Compound, Method, Remark, Result
Co2MnSi (110) [Fm-3m] grown on Pt (110) [Fm-3m], r²SCAN+rVV10, -, work of separation 4.70 J/m²; shortest distance across 2.45 Å; contact potential -0.647 eV
Nb3Sn (111) [Pm-3n] grown on Sb2Te3 (0001) [R-3m], r²SCAN+rVV10, this method failed a lab check: work of separation, work of separation 2.61 J/m²
BeSe (110) [F-43m] grown on Rb2PtC2 (10-10) [P-3m1], r²SCAN+rVV10, -, work of separation 0.215 J/m²; shortest distance across 3.50 Å; interface dipole 1.15 eV
"TiW (100) [Fd-3m] [bcc (100)] grown on V (100) [Im-3m], coincidence cell 3", r²SCAN+rVV10, -, work of separation 4.25 J/m²; shortest distance across 2.32 Å; contact potential 0.00364 eV
"Ge (110) [Fd-3m] grown on ErNiSb (110) [F-43m], coincidence cell 2", r²SCAN+rVV10, -, work of separation 1.92 J/m²; shortest distance across 2.35 Å
TiN (100) [Fm-3m] grown on Li3As (0001) [P63/mmc], r²SCAN+rVV10, this method failed a lab check: work of separation, work of separation 0.839 J/m²
I4/mmm In(101) on P-3m1 SiTe2(0001), r²SCAN+rVV10, -, work of separation 0.699 J/m²; shortest distance across 3.10 Å; contact potential -1.02 eV
YNbO4 (010) [C2/c] grown on CaMg2As2 (0001) [P-3m1], r²SCAN+rVV10, -, work of separation 0.735 J/m²; shortest distance across 2.02 Å; interface dipole -0.257 eV